Calculated properties

1. BaHfF$_6$ (barium hexafluorohafnate) [R-3, no. 148]: HSE06 calculated direct gap E$_g$^dir 9.74 eV
2. Na$_4$Li$_2$PtAs$_4$ [P4/mnc, no. 128]: r²SCAN+rVV10 shear modulus 33 GPa, Young's modulus E 81 GPa